Computed values

r²SCAN predicts that CaSb4Ti2V (Fmmm, orthorhombic) has a net magnetization of 0.00 μB/atom.
r2SCAN+rVV10 predicts that Ge24MoNaSn6Te32 (Cm, monoclinic) has a net magnetization of 0.00 μB/atom.
r²SCAN predicts that Mg2Cu3Si (P4132) has a net magnetization of 0.00 μB/atom.
r²SCAN predicts that Ge6Ru7U4 (Im-3m, cubic) has a net magnetization of 0.39 μB/atom.
r²SCAN gives Pb2Pt2Te (P63mc, hexagonal) a net magnetization of 0.00 μB/atom.
r²SCAN predicts that LaHfTi2Ta3N10 (Amm2) has a net magnetization of 0.00 μB/atom.
r2SCAN+rVV10 predicts that BrGaS4Zn3 (I-4, tetragonal) has a net magnetization of 0.00 μB/atom.
r²SCAN gives MgSc8(SH)6Se2S8 (C2) a net magnetization of 0.00 μB/atom.
r²SCAN predicts that AuTi (Cmcm, orthorhombic) has a net magnetization of 0.00 μB/atom.
LDA gives Ca2Cu2Si3SrZn (Cmcm, orthorhombic) a net magnetization of 0.00 μB/atom.
r²SCAN gives N6Si3Ta2 (R-3m, rhombohedral) a net magnetization of 0.00 μB/atom.
r2SCAN+rVV10 gives Nb4Sr3Zn10 (P-6m2, hexagonal) (remark: the magnetic order is undecided) a net magnetization of 0.03 μB/atom.